Calculated properties

crystal; space group; case; functional; remark; result
missing In atom with H added, near the boundary of amorphous HfO2 on amorphous In2O3; -; within non-crystalline In2O3, 0.8 Å from interface no. 1; TASK; "one site in one model; a metastable level in HSE06; the glass itself may hold the carrier; the same calculation in HSE06 missed its lab check"; "transition level above valence band of amorphous In2O3 (+1/0) 0.35 eV; transition level above valence band of amorphous In2O3 (0/-1) 0.18 eV; transition level above valence band of amorphous In2O3 (-1/-2) 0.42 eV"
AlN(0001), with three F for every four top Al atoms; -; "surface Al atom (bonded to F and 3 N; 1.7 Å below the adsorbate-free surface's top heavy atom; one of 3 alike) beside intact adsorbed SiMe3(NMe2), coverage 1.00 per nm²"; r2SCAN on r2SCAN+rVV10 geometries; "the slab has an unscreened polarization field; a bond of the surface opens"; "Bader charge of Al (ground state) 2.43 e; Bader charge of Al (with the core hole, counting its charge) 2.78 e; range of the initial-state Al 2p3/2 shifts over the like atoms (highest less lowest) 0.24 eV"
adsorbate-free W (110) facet; -; W atom (bonded to 6 C, and to W of the surface) of intact adsorbed W(CO)6, 0.88 nm⁻² coverage; r2SCAN ΔSCF on r2SCAN+rVV10 geometries; "its lab check passed, but had no case like this; partly dissociated, with a bond stretched by over 18%; at best metastable, as a reacted form is lower; less sure for a transition metal in a compound"; "core-level W 4f7/2 binding energy (from the Fermi level, calibrated to one measured line) 31.45 eV; core-level W 4f7/2 binding-energy shift (relative to the substrate's own line) 0.06 eV; initial-state part of the W 4f7/2 shift (relative to the substrate's own line) -0.17 eV; final-state (screening) part of the W 4f7/2 shift (relative to the substrate's own line) 0.23 eV"
ordered Hf0.5Zr0.5O2; P-1, triclinic; indium incorporated on the hafnium sublattice, chemically ordered alloy; HSE06; "a charge may not be stable; the host's gap may be too narrow; not checked against measurements"; transition level above valence band (+1/-1) 0.89 eV
pristine (001) facet of m-HfO2; -; "surface Hf atom (bonded to 6 O; 0.9 Å below the adsorbate-free surface's top heavy atom) beside intact adsorbed Ru(EtCp)2, 0.95 nm⁻² coverage"; r2SCAN ΔSCF on r2SCAN+rVV10 geometries; "its lab check passed, but had no case like this; the surface is metastable, as it has a lower form; partly dissociated, with a bond stretched by over 18%; a bond of the surface opens; less sure for a transition metal in a compound"; initial-state part of the Hf 4f7/2 shift (relative to the substrate's own line) -0.11 eV
clean α-Al2O3(0001); -; "surface Al atom (bonded to 4 O, and to Cl of the adsorbate; 0.8 Å above the adsorbate-free surface's top heavy atom) beside reacted WOCl4 (split into Cl2OW (on Al and O) and 2 × Cl (on Al)), 0.73 nm⁻² coverage"; PBEsol ΔSCF on r2SCAN+rVV10 geometries; "its lab check passed, but had no case like this; its calibration, in a metal, may not carry over; other products may be lower"; core-level Al 2p3/2 binding energy (from the vacuum level of the adsorbate-free surface, calibrated to one measured line) 78.60 eV
zinc-blende SiGe; F-43m; Ga on Si's site next to interstitial O, an ordered alloy, charge -1, atom: Ge with 1 O at 1.82 Å, 2 Si at 2.36 to 2.37 Å and 1 Ga at 2.39 Å, 1.8 Å from the defect; PBEsol ΔSCF on r2SCAN geometries; "such values missed their lab check; one k-point can split like atoms by about 0.3 eV; it made Ge-O's shifts about four times too small"; core-level Ge 2p binding-energy shift (relative to the perfect crystal) -0.27 eV
(110) surface of molybdenum with a 2×1 superstructure of oxygen in threefold hollows at half-monolayer coverage; -; "surface Mo atom (bonded to 10 Mo, and to O of the adsorbate; 1.2 Å below the adsorbate-free surface's top heavy atom) beside reacted 2,2,6,6-tetramethyl-3,5-heptanedione (enol) (split into C11H19O2 (on Mo) and H (on O)), 0.55 nm⁻² coverage"; r2SCAN on r2SCAN+rVV10 geometries; other products may be lower; "Bader charge of Mo (ground state) 0.21 e; Bader charge of Mo (with the core hole, counting its charge) -0.20 e"
(001) face of bare monoclinic ZrO2; -; ordered monolayer of the amine C12H27N (R-NH2 → RNH2*, R = dodecyl), molecular coverage 3.73 nm⁻², 1 per periodic cell; rev-vdW-DF2; "not checked against measurements; the surface may rebuild to a lower form"; "reaction energy per molecule (from the uncoated surface and the gas, negative if favourable) -2.36 eV; reaction energy per area (from the uncoated surface and the gas, negative if favourable) -8.8 eV/nm²"
gaseous LaCl3(AsH3); -; name: (arsine)trichlorolanthanum; G0W0@ωB97X-D3(BJ)//ωB97X-D3(BJ); not checked against measurements; "binding energy of occupied level 7 (counted from the highest, with levels of like energy grouped) 22.0 eV; binding energy of occupied level 8 (counted from the highest, with levels of like energy grouped) 22.9 eV; binding energy of occupied level 9 (counted from the highest, with levels of like energy grouped) 23.5 eV; binding energy of occupied level 10 (counted from the highest, with levels of like energy grouped) 26.7 eV; binding energy of occupied level 11 (counted from the highest, with levels of like energy grouped) 27.0 eV"
otherwise clean 2×2 adatom reconstruction of Ge(111); -; reaction CH3* + H* → CH4(g) (recombinative desorption) at an adatom and the nearest rest atom (Ge-CH3 and Sn-H), 1.66 nm² surface cell; RPBE//r2SCAN+rVV10; r2SCAN+rVV10 missed its lab check on barriers; "activation barrier 2.04 eV; reverse barrier (from the adsorbed products) 2.68 eV"
bare Cu(111); -; C atom (bonded to 3 H and C) of intact adsorbed HNEtMe, coverage 1.14 per nm²; r2SCAN+rVV10; -; "shortest bond length C-H 1.09 Å; longest bond length C-H 1.10 Å; bond length C-C 1.51 Å; height above the adsorbate-free surface's top heavy atom 3.2 Å"
amorphous indium zinc oxide with an atomic In:Zn ratio of 2:1; -; "O atom (neighbours Zn at 1.95 Å (which has 4 O), Zn at 1.99 Å (4 O), In at 2.14 Å (5 O), In at 2.52 Å (6 O); 3.9 Å from the defect) at an O vacancy (charge +2; the missing O was bonded to 4 In; nearest metals In at 2.3 Å, In at 2.4 Å, In at 2.5 Å, In at 2.8 Å and Zn at 3.4 Å), broadened by 1 eV, energy scale aligned to the experimental peak of ZnO"; r2SCAN with half a core hole; "such values missed their lab check; a learned potential made the glass"; "onset of the O K-edge absorption (where the cross-section reaches 0.25 Mb) 531.18 eV; centroid of the O K-edge absorption (over 528 to 548 eV) 538.45 eV; peak energy of the O K-edge absorption (1st of 3 peaks) 533.2 eV; peak energy of the O K-edge absorption (2nd of 3 peaks) 537.9 eV; peak energy of the O K-edge absorption (3rd of 3 peaks) 543.1 eV"
the transition state for diffusion of N into the stepped Rh(211) surface; -; 1.4 N atoms/nm², between its most stable site up to 2.15 Å deep and that 2.15 to 4.3 Å deep; rev-vdW-DF2; -; "largest displacement of a host atom 0.46 Å; strain energy of the host lattice 1.32 eV"
Si3N4 (amorphous, surface NH2: 4.3 nm⁻², surface NH: 4.3 nm⁻²); -; etch step (*N)2(*NH)SiF + H2O(g) → (*N)2SiF(OH)···*NH2 (H2O adding across the Si-N back bond (to *NH)), Si centre, starting bond lengths Si–F 1.61 Å, Si–N 1.70, 1.78 and 1.82 Å, surface area per cell 1.16 nm²; rev-vdW-DF2//r2SCAN+rVV10; "r2SCAN+rVV10 missed its lab check on barriers; its edge-sharing tetrahedra may be unusually reactive; one patch of a glass that a learned potential made; one site of one small amorphous model; other bonds change too; the surface is metastable, as it has a lower form"; reverse barrier 3.85 eV
aqueous species TeO2F(OH)²⁻; -; sawhorse geometry, spin singlet; ωB97M-V/SMD//B3LYP-D4 with no outer waters; -; "intrinsic atomic orbital charge on Te 1.95 e; intrinsic atomic orbital charge on the F ligand -0.81 e; intrinsic atomic orbital charge on the hydroxide ligand -0.66 e; mean intrinsic atomic orbital charge per oxo ligand -1.24 e; intrinsic atomic orbital charge on the most positive H 0.367 e"
surface reaction Al(C2H5)F_ads → AlF_ads + C2H5_ads on NiAl(100), Al termination; -; -; rev-vdW-DF2; this method missed its lab check; activation barrier from the adsorbed reactant 0.45 eV
Mo2N; I41/amd; Na migration by the interstitial mechanism; RPBE on r2SCAN geometries; "not checked against measurements; the host's order may not be its lowest; the perfect host can distort, which makes this less sure"; "migration barrier (in all three dimensions) 0.76 eV; solution energy at the highest saddle (against bulk Na) 6.96 eV"
SiH3/Si-terminated NbSi2(10-12) with an Nb precoverage of 16.9 nm⁻²; -; surface cell area 1.53 nm²; rev-vdW-DF2; "the surface itself rearranges; the layer rearranges into a lower form than its reference; an adsorbed state may be short-lived; the layer is metastable"; "shortest bond from adsorbate Si to surface Nb 2.60 Å; shortest bond from adsorbate H to surface Nb 1.97 Å; longest Si-H bond length within the adsorbate 1.76 Å"
amorphous In-Ga-Zn oxide (In:Ga:Zn = 2:1:3); -; "Zn atom (bonded to 4 O; 3.88 Å from the defect) at an O vacancy (charge +2; the missing O was bonded to 1 In, 1 Ga and 2 Zn; nearest metals Zn at 2.1 Å, Zn at 2.3 Å, In at 2.4 Å, Ga at 2.4 Å and Zn at 3.3 Å)"; HSE06 on r2SCAN geometries; "such values missed their lab check; a learned potential made the glass"; quadrupole coupling C_Q of ⁶⁷Zn -32.7 MHz
formation of [As(C6H4O2)2(OH)2]⁻ and 2 H2O from [As(C6H4O2)(OH)4]⁻ and C6H6O2 in water; -; ligand, in any protonation state: catecholate; ωB97M-V/C-PCM//B3LYP-D4 with no outer waters; not checked against measurements, and ωB97M-V/SMD's mean absolute error on binding constants is 9.3 log units; log10 of the equilibrium constant at 25 °C 6.9
aqueous cleavage of the Si-Ge bond of Si(OH)2-Ge on an edge of a ten-atom cage cut from silicon and capped with H, as on a (100) face, with Si elsewhere (a cluster model of SiGe) by HF; -; 3 added explicit waters, c(etchant) = 1 mol/L, along the associative path; ωB97M-V/C-PCM//B3LYP-D4; this method missed its lab check; "Gibbs energy of the reactant complex relative to the separated reactants (25 °C) 19.6 kJ/mol; Gibbs energy of the first transition state relative to the separated reactants (Si-F forms and H transfer, 25 °C) 63.1 kJ/mol; Gibbs energy of the first intermediate relative to the separated reactants (adduct, 25 °C) 54.5 kJ/mol; Gibbs energy of the second intermediate relative to the separated reactants (with the bond broken and a new group on the center, 25 °C) 39.4 kJ/mol; Gibbs energy of the third transition state relative to the separated reactants (2 H transfers, 25 °C) 47.6 kJ/mol; Gibbs energy of the product complex relative to the separated reactants (25 °C) -75.4 kJ/mol"
Co; Fm-3m, cubic; substitutional-interstitial Mn-O pair (Mn on the Co site), 108-site supercell, 3.98 Å separation, 1 shared host neighbour, O coordinated by 6 Co, parallel moments; r2SCAN; -; "change in the relaxation volume on pairing 0.1 Å³; largest displacement of a host atom 0.17 Å; Bader charge of Mn 0.49 e; shortest Mn-Co distance 2.43 Å; displacement of Mn off the lattice site 0.05 Å; Bader charge of O -1.16 e"
SiO2 on Si0.75Ge0.25(110) strained to Si; -; Si dangling bond (backed by three Si, a centre of the Pb family) near the interface, 0.9 Å into the Si0.75Ge0.25 from interface 1, total charge 0, reaction: Si• + HCl → Si-Cl + H; RPBE; "one path at one site in one model; not checked against measurements"; reaction energy from separated reactants to separated products 1.33 eV
the gas-phase ion-pair formation e⁻ + ScH(NMe2)2 → ScH(NMe2)⁻ + NMe2⁺ (rearranged) + e⁻; -; -; B2GP-PLYP-D3(BJ)//ωB97X-D3(BJ); not checked against measurements; thermochemical threshold energy at 0 K 9.06 eV
hydroxylated wurtzite-phase ZnO(0001) surface, with 5.6 bridging OH per nm²; -; reaction O-H* + BCl3 → O-BCl2* + HCl (first ligand exchange), 1.08 nm² supercell; RPBE//r2SCAN+rVV10; "not checked against measurements; includes a rearrangement of the surface; other bonds change too; the polar slab has an unscreened field"; adsorption energy before reaction (negative if bound) -1.45 eV
α-cristobalite SiO2(101) with 4.9 single silanols per nm²; -; "band of the symmetric B-O stretch of OH bonded to B (mixed with the Si-O stretch of O bonded to B and Si; motion of the slab's own bonds; one mode per cell) at the reacting site before the step B-O-H* + Hf(NMe2)4 → B-O-Hf(NMe2)3* + HNMe2 (earlier: BCl3 binds at O-H and loses Cl as HCl, then H2O replaces the grafted group's Cl with OH, releasing HCl (twice)), 1.6 nm² cell"; rev-vdW-DF2; "such values missed their lab check in r2SCAN+rVV10; less sure, as it couples to atoms that were held"; harmonic wavenumber 730 cm-1
protonolysis reaction SnCl4(g) + CH3CH2OH(g) → Sn(CH3CH2O)Cl3(g) + HCl(g); -; -; transition-state theory with Eckart tunneling on PBE0-D3(BJ)//ωB97X-D3(BJ); the same calculation in ωB97M-V missed its lab check on rates; "log10 of the rate constant in cm³ molecule⁻¹ s⁻¹ (100 °C, high-pressure limit) -20.0; log10 of the rate constant in cm³ molecule⁻¹ s⁻¹ (200 °C, high-pressure limit) -18.8; log10 of the rate constant in cm³ molecule⁻¹ s⁻¹ (300 °C, high-pressure limit) -18.0; log10 of the rate constant in cm³ molecule⁻¹ s⁻¹ (400 °C, high-pressure limit) -17.5"
N6 Ta5; P6_3/mcm, hexagonal; fluorine trapped by the tantalum vacancy, lowest-energy Ta site, F coordinated by 2 Ta and 4 N; r2SCAN; "not checked against measurements; the real crystal is probably full of vacancies, unlike this ideal one; includes the vacancy's move to another kind of site; a site further from the vacancy may bind it more"; "binding energy of interstitial F to the vacancy (positive if they attract, without zero-point energy) 0.04 eV; binding energy of interstitial F to the vacancy (positive if they attract, with zero-point energy) 0.03 eV"
In-Ga-Zn oxide (amorphous, 5:1:6 metal atomic ratio); -; "In atom (with a share of the trapped electrons; neighbours O at 2.16, 2.23 and 2.29 Å; nearest metal Zn at 2.89 Å; 2.73 Å from the defect) at interstitial H (charge -1; as a hydroxyl; nearest metals Zn at 2.5 Å, Zn at 2.6 Å, Ga at 2.7 Å, In at 2.7 Å and In at 2.8 Å)"; LAK on r2SCAN geometries; "such values missed their lab check, which had only other elements; a learned potential made the glass; it may ionize in a larger cell; metals trap two of the electrons, and in HSE06 such forms are almost never as stable as charge +1; includes a lasting rearrangement of the glass; the sign means little, as η is near 1"; "quadrupole coupling C_Q of ¹¹⁵In 245 MHz; field-gradient asymmetry η 0.94"
amorphous In-Ga-Zn oxide (In:Ga:Zn = 1:2:1); -; "O atom (neighbours Ga at 1.77 Å (which has 3 O), Zn at 1.98 Å (4 O), In at 2.10 Å (5 O); 3.03 Å from the defect) at an O vacancy (charge 0; the missing O was bonded to 1 In and 2 Ga; nearest metals Ga at 1.6 Å, In at 1.9 Å, Ga at 2.4 Å, Zn at 2.8 Å and In at 3.6 Å)"; r2SCAN with a full core hole; "such values missed their lab check; a learned potential made the glass"; "shift of the onset of the O K-edge absorption (relative to the same atom without the defect) -0.09 eV; shift of the centroid of the O K-edge absorption (relative to the same atom without the defect) 0.10 eV"
hcp Ru (20-21)[1-210] symmetric tilt grain boundary containing S; -; one impurity atom per 0.72 nm²; r2SCAN; "not checked against measurements; the host has moments that may be an artifact"; free-surface segregation energy from a substitutional site in bulk Ru (negative if bound) (solute left where the cleavage finds it) -4.14 eV